Calculated properties

francium iron chromium oxide (FrFeCr₂O₈) in P3̄
functional: r2SCAN+U
net magnetic moment: 0.00 μB/atom

KCo₂SbCl₈ in R3̄
functional: r2SCAN+U+rVV10
net magnetic moment: 0.00 μB/atom

V₃GeC₂ in P6₃/mmc
functional: r²SCAN
net magnetic moment: 0.00 μB/atom

scandium rhodium telluride (Sc₆RhTe₂) in P6̄2m
functional: r²SCAN
net magnetic moment: 0.11 μB/atom

manganese(III) fluoride (MnF₃) in C2/c
functional: r2SCAN+U
net magnetic moment: 1.00 μB/atom

CaEu(CN₂)Cl₂ in Cm
functional: r²SCAN
net magnetic moment: 1.00 μB/atom

Ni2RhGa in I-4m2
functional: r²SCAN
net magnetic moment: 0.40 μB/atom

Sr-Pd-In compound Sr₁₂Pd₅In in Immm
functional: r²SCAN
net magnetic moment: 0.07 μB/atom

La5FeRe3O16 in P-1
functional: r2SCAN+U
net magnetic moment: 0.08 μB/atom

KPuH2Br8 in P-1
functional: r2SCAN+rVV10
net magnetic moment: 0.00 μB/atom

manganese vanadium chloride (MnVCl₆) in P1
functional: r2SCAN+U+rVV10
net magnetic moment: 0.75 μB/atom

Na₂FeAtO₆ in P2₁/c
functional: r2SCAN+U
net magnetic moment: 0.00 μB/atom

titanium manganese antimonide (Ti₆MnSb₂) in P6̄2m
functional: r²SCAN
net magnetic moment: 0.00 μB/atom

potassium strontium platinum oxide (K₃Sr₂PtO₆) in C2/m
functional: r²SCAN
net magnetic moment: 0.00 μB/atom

Zn₃V₂Si₄O₁₄ in C2/c
functional: r2SCAN+U
net magnetic moment: 0.17 μB/atom

potassium magnesium vanadium fluoride (K₃MgV₂F₉) in P3̄m1
functional: r2SCAN+U
net magnetic moment: 0.00 μB/atom

rubidium sodium silver fluoride (RbNaAgF₆) in C2
functional: r²SCAN
net magnetic moment: 0.11 μB/atom

silver iridium chloride (Ag₂IrCl₈) in C2/m
functional: r2SCAN+rVV10
net magnetic moment: 0.09 μB/atom

MnGe₃I₈ in R3̄m
functional: r2SCAN+U+rVV10
net magnetic moment: 0.00 μB/atom

manganese molybdenum sulfide (MnMo₂S₄) in C2/m
functional: r²SCAN
net magnetic moment: 0.00 μB/atom

Sc6CrBi2 in P-62m
functional: r²SCAN
net magnetic moment: 0.10 μB/atom

potassium silver scandium bromide (KAgScBr₆) in C2
functional: r2SCAN+rVV10
net magnetic moment: 0.00 μB/atom

Ni-Pd-Pt compound Ni₇PdPt₄ in P1̄
functional: r²SCAN
net magnetic moment: 0.64 μB/atom

Mn₃GeN in Pm3̄m
functional: r²SCAN
net magnetic moment: 0.72 μB/atom
experiment: Mn3GeN (T4 tetragonal, I4/mcm): saturation moment per atom 0.158 μB (approximate, extrapolated to 0 K and infinite field)